Calculated properties

## H-terminated Si(110) (one H per surface Si atom), etch step (*Si)(*SiH)2SiH + CF2(g) → (*Si)(*SiH)SiH-CF2-*SiH (CF2 inserting into the Si-Si chain bond), in-plane cell area of 1.25 nm²
HSE06-D3(BJ)//r²SCAN+rVV10 with a ωB97M-V cluster correction results
remark: not checked against measurements
adsorption energy ΔE_ads of the unreacted species (more negative = more strongly bound): -0.13 eV
ΔE (separated reactants → product): -1.46 eV

## hydrogen-terminated Si(001)-2×1 surface with one carbon atom just beneath the reaction site, reaction SiCl2(g) + H* → SiHCl2* (insertion in a surface bond) at a surface Si atom, surface supercell of 2.36 nm²
HSE06-D3(BJ)//r²SCAN+rVV10 results
remark: not checked against measurements
E_ads of the unreacted molecule (negative = bound): -0.87 eV
reaction energy ΔE, separated reactants → product: -2.08 eV

## β-Si3N4(0001) with 6.0 NH2 and 6.0 NH per nm², reaction N-SiH2(NEt2)* + H → N-SiH2* + HNEt2 (ligand's removal by a hydrogen atom; following N-H* + SiH2(NEt2)2 → N-SiH2(NEt2)* + HNEt2; the grafted Si is bonded to one NH of the surface), 1.50 nm² cell
HSE06-D3(BJ)//r²SCAN+rVV10 with a CCSD(T) cluster correction results
remark: not checked against measurements
E_ads of the unreacted molecule (negative = bound): 0.01 eV
E_rxn (separated products vs. separated reactants): 0.03 eV

## amorphous HfO2 slab with an areal density of 6.7 OH per nm², etch step *Hf + *OH + HF(g) → *Hf-F + H2O(g) (HF turning OH into H2O), cell area 1.19 nm²
rev-vdW-DF2//r²SCAN+rVV10 results
remark: not checked against measurements; one patch of a glass that a learned potential made
adsorption energy E_ads prior to reaction, with negative values for exothermic adsorption: -0.91 eV
ΔE_rxn (separated reactants → separated products, most favourable site found): -0.72 eV

## hydroxylated (101) surface of α-cristobalite SiO2, 4.9 OH nm⁻², all single silanols, reaction Si-O-H* + HfCl4 → Si-O-HfCl3* + HCl (next cycle's ligand exchange; following O-H* + SiCl4 → O-SiCl3* + HCl and then O-SiCl3* + H2O → O-SiCl2(OH)* + HCl and then O-SiCl2(OH)* + H2O → O-SiCl(OH)2* + HCl and then O-SiCl(OH)2* + H2O → O-Si(OH)3* + HCl; the grafted Si is bonded to one O of the surface), surface supercell of 1.63 nm²
rev-vdW-DF2//r²SCAN+rVV10 results
remark: not checked against measurements
E_ads of the unreacted molecule (negative = bound): -1.22 eV
E_rxn (separated products vs. separated reactants): -0.44 eV
ΔE_rxn from the separated reactants to the adsorbed products, prior to desorption: -0.71 eV
E_des of the gaseous product: 0.26 eV

## clean MgO(100), etch step CH3Cl(g) → CH3 (on 1 O) + Cl (on 1 Mg) (CH3Cl breaking its C-Cl bond), in-plane cell area of 1.41 nm²
rev-vdW-DF2//r²SCAN+rVV10 results
remark: not checked against measurements
adsorption energy ΔE_ads of the unreacted species (more negative = more strongly bound): -0.32 eV
ΔE (separated reactants → product): -0.21 eV

## otherwise H-terminated Si(001)-(2×1), reaction Si2H6(g) → SiH3* + SiH3* (dissociative adsorption; SiH3 goes to the P atom and SiH3 to the Si atom) at the two atoms of one dimer (bare Si and bare P), surface supercell of 2.36 nm²
rev-vdW-DF2//r²SCAN+rVV10 results
remark: not checked against measurements
E_ads of the unreacted molecule (negative = bound): -0.42 eV
reaction energy ΔE, separated reactants → product: -0.90 eV

## bare α-MoO3(010), ligand transfer O* + Hacnac → O-H* + acnac* (acnac = 4-iminopent-2-en-2-olate), which hands acnac to a top Mo atom (originally bonded to 6 O), 1.29 nm² cell
r²SCAN+rVV10 results
remark: not checked against measurements; its electronic state is in doubt; the slab may be too thin
adsorption energy E_ads prior to reaction, with negative values for exothermic adsorption: -0.62 eV

## hydroxylated bixbyite In2O3(111) with 3.4 bridging OH/nm², reaction O-H* + Hf(NMe2)4 → O-Hf(NMe2)3* + HNMe2 (first ligand exchange), surface supercell of 1.78 nm²
rev-vdW-DF2//r²SCAN+rVV10 results
remark: not checked against measurements
E_ads of the unreacted molecule (negative = bound): -1.74 eV
E_rxn (separated products vs. separated reactants): -1.44 eV
reaction energy ΔE, separated reactants → separated products, at the most favorable site found: -1.71 eV
ΔE_rxn from the separated reactants to the adsorbed products, prior to desorption: -1.76 eV
E_des of the gaseous product: 0.33 eV

## clean rutile TiO2(110) surface, ligand transfer O* + SOCl2 → O-SOCl* + Cl*, which hands Cl to a top Ti atom (originally bonded to 5 O), cell area 1.15 nm²
r²SCAN+rVV10 results
remark: not checked against measurements; sensitive to the slab's thickness
adsorption energy E_ads prior to reaction, with negative values for exothermic adsorption: -1.04 eV
ΔE_rxn (separated reactants → product): -2.11 eV

## amorphous-phase Al2O3 with a clean, unfunctionalized surface, etch step HCl(g) → Cl (on 1 Al) + H (on 1 O) (HCl splitting its H-Cl bond, starting over Al and O), in-plane cell area of 1.11 nm²
r²SCAN+rVV10 results
remark: not checked against measurements; one patch of a glass that a learned potential made
adsorption energy ΔE_ads of the unreacted species (more negative = more strongly bound): -0.60 eV
ΔE (separated reactants → product): -2.40 eV

## otherwise H-covered Ge(110), reaction Si4H10(g) → Si2H5* + Si2H5* (dissociative adsorption) at two bonded surface atoms (bare Ge and bare Ge), 1.36 nm² cell
r²SCAN+rVV10 results
remark: not checked against measurements
E_ads of the unreacted molecule (negative = bound): -0.62 eV
reaction energy ΔE, separated reactants → product: -2.06 eV

## Si0.5Ge0.5(100)-(2×1), with one F on each dimer atom, etch step (*Ge)2SiF2 + HF(g) → (*Ge)SiF3 + *GeH (HF breaking the Si-Ge back bond; once the site has reacted with 1 F2), at a site where one Si atom starts bonded to F at 1.58, F at 1.59, Ge at 2.37, Ge at 2.37 Å, 1.22 nm² cell
HSE06-D3(BJ)//r²SCAN+rVV10 with a CCSD(T) cluster correction results
remark: not checked against measurements; one random arrangement of the alloy
adsorption energy E_ads prior to reaction, with negative values for exothermic adsorption: -0.40 eV
ΔE_rxn (separated reactants → product): -1.02 eV

## bare Cu(111), etch step CF4(g) → CF3 (on 1 Cu) + F (on 3 Cu) (CF4 breaking its C-F bond), 0.88 nm² cell
rev-vdW-DF2//r²SCAN+rVV10 results
remark: not checked against measurements
adsorption energy E_ads prior to reaction, with negative values for exothermic adsorption: -0.12 eV
ΔE_rxn (separated reactants → product): 0.21 eV

## pristine NiO(100) surface, etch step CF4(g) → CF3 (on 1 Ni and 1 O) + F (on 1 Ni) (CF4 breaking its C-F bond), cell area 1.38 nm²
r²SCAN+rVV10 results
remark: not checked against measurements; no Hubbard U
adsorption energy E_ads prior to reaction, with negative values for exothermic adsorption: -0.34 eV
ΔE_rxn (separated reactants → product): -0.33 eV

## clean platinum (111) surface, reaction Hf(NMe2)4 → Hf(NMe2)3* + NMe2* (dissociative adsorption), surface supercell of 1.07 nm²
r²SCAN+rVV10 results
remark: not checked against measurements; its electronic state is in doubt
E_ads of the unreacted molecule (negative = bound): -4.27 eV
reaction energy ΔE, separated reactants → product: -3.44 eV
product energy referenced to the separated reactants, at the energetically preferred site found: -3.85 eV